crystal & space group & functional & remark & result \\
\hline
La$_7$Y$_5$Nb$_4$O$_{28}$ & #6 & r2SCAN & - & electron DOS mass m$_{de}$ 2.4 mₑ; N$_c$ at room temperature 9.3e+19 cm^-3; gap to the next-higher conduction band 0.02 eV; valence-band hole effective mass 2.2 mₑ; hole DOS mass m$_{dh}$ 2.8 mₑ; VB effective density of states at room temperature 1.2e+20 cm^-3 \\
Sr$_2$Rh$_2$Al$_3$ & #12 & r2SCAN & - & Bader partial charge averaged over Sr sites 1.29 e; Bader partial charge averaged over Rh sites -2.91 e; Bader partial charge averaged over Al sites 1.08 e \\
VWSe4 & P-6m2 & r²SCAN+rVV10 & - & minimum vanadium–selenium bond distance d$_{min}$ 2.49 Å; minimum tungsten–selenium bond distance d$_{min}$ 2.53 Å \\
LiHoSe$_2$ & #166 & r2SCAN & 4f levels left out & E_above_hull 0.0 meV/atom; density 5.99 g cm⁻³ \\
InTaSe2 & P-6m2 & r2SCAN & - & calculated band gap 0.00 eV \\
YMgFe & #63 & r2SCAN & - & yttrium electric field gradient (V$_{zz}$) 3.08 ×10²¹ V/m²; asymmetry parameter of the electric field gradient at Y 0.91; magnesium electric field gradient (V$_{zz}$) -0.99 ×10²¹ V/m²; asymmetry parameter of the electric field gradient at Mg 0.31; magnitude of e²qQ/h at the Mg site 4.77 MHz; maximum magnesium nuclear quadrupole resonance (NQR) frequency 1.41 MHz \\
Pt2MnAl & P4/mmm & r2SCAN & - & spectral width of the hyperbolic regime 0.00 eV; avg. Im ε$_{inter}$ for λ from 800 to 2500 nm 31 \\
WRh$_2$Pd & #59 & r2SCAN & - & σ$_{abs}$/V for a small spherical nanoparticle in water at λ = 400–700 nm 6.4 μm²/μm³; σ$_{abs}$/V for a small spherical nanoparticle in water at λ = 700–1350 nm 3.1 μm²/μm³ \\
PaHTeSe & R3m & r²SCAN+rVV10 & - & m$_e$* 6.00 mₑ \\
ordered Hf$_{0.5}$Zr$_{1.5}$Cu & #99 & r2SCAN & - & shear elastic modulus 51.0 GPa; Young's modulus 134 GPa; Poisson's ratio 0.31; density 8.39 g cm⁻³; bulk modulus −V(∂P/∂V) 117 GPa; universal anisotropy factor A$_U$ 0.45 \\
TmHo2Tl3Se6 & C2/m, monoclinic & r²SCAN+rVV10 & - & mean Bader atomic volume of thallium 30.2 Å3; mean Bader atomic volume of holmium 16.0 Å3; mean Bader atomic volume of thulium 15.2 Å3; mean Bader atomic volume of selenium 33.0 Å3 \\
Ba$_2$AcPaAs$_4$ & #10 & r²SCAN+rVV10 & - & ΔE(VB1–VB2) 0.23 eV \\
Pt$_5$Zn & #12 & r2SCAN & - & ε$_1$ at 633 nm -19; imaginary part of the relative permittivity at 633 nm 22 \\
Mn4Pd5In & Pmmm & r2SCAN & - & minimum manganese–palladium bond distance d$_{min}$ 2.71 Å; minimum palladium–indium bond distance d$_{min}$ 2.82 Å \\
ordered Rb$_{1.5}$Li$_{1.5}$Sb & #166 & r²SCAN+rVV10 shifted to the HSE06 gap & - & calculated onset–gap separation (E$_{onset}$ − E$_{gap}$) 0.24 eV; direct absorption onset at α = 10 μm⁻¹ 2.33 eV; absorption coefficient at 589 nm from direct transitions 4.1 per μm; limiting efficiency of a 0.5-micrometre-thick solar cell based on the direct absorption spectrum 21.2 % \\
KMgUBr6 & P-31c & r²SCAN+U & - & potassium electric field gradient (V$_{zz}$) -0.28 ×10²¹ V/m²; asymmetry parameter of the electric field gradient at K 0.00; magnitude of e²qQ/h at the K site 0.410 MHz; maximum potassium nuclear quadrupole resonance (NQR) frequency 0.205 MHz; magnesium electric field gradient (V$_{zz}$) -0.123 ×10²¹ V/m²; asymmetry parameter of the electric field gradient at Mg 0.00 \\